First-principles data

TASK on r²SCAN geometries run on Be-doped SiGe (F-43m, 6.25% of Ge sites substituted, 1.5×10²¹ cm⁻³), ordered-alloy model without spin-orbit coupling, periodic arrangement of neutral dopant atoms, undoped bulk r2SCAN cell dimensions (remark: not checked against measurements) finished: Ω_cell × rms hole–dopant matrix element Mkk′ for k and k′ 0.80 Å⁻¹ apart at 0.36 eV from the band edge = 120 eV Å³
TASK on r²SCAN geometries run on sodium-doped ZnTe (F-43m) with a dopant concentration of 2.8×10²⁰ atoms/cm³ (1.56% of the zinc replaced), non-SOC calculation, ordered array of charge-neutral dopants, undoped r2SCAN+rVV10 cell parameters (remark: not checked against measurements) finished: Ω_cell × rms hole–dopant matrix element Mkk′ for k and k′ 0.45 Å⁻¹ apart at 0.14 eV from the band edge = 23 eV Å³
LAK on r²SCAN geometries run on C-doped BAs (F-43m, 3.12% of As sites substituted, 1.1×10²¹ cm⁻³), periodic neutral impurities, r2SCAN lattice of the undoped host, spin-orbit coupling neglected (remark: not checked against measurements) finished: Ω_cell × rms hole–dopant matrix element Mkk′ for k and k′ 0.66 Å⁻¹ apart at 0.48 eV from the band edge = 38 eV Å³
HSE06 on r²SCAN geometries run on magnesium-doped AlSb (F-43m) with a dopant concentration of 5.4×10²⁰ atoms/cm³ (3.12% of the aluminum replaced), non-SOC calculation, ordered array of charge-neutral dopants, undoped r2SCAN+rVV10 cell parameters (remark: not checked against measurements) finished: Ω_cell × rms hole–dopant matrix element Mkk′ for k and k′ 0.51 Å⁻¹ apart at 0.21 eV from the band edge = 66 eV Å³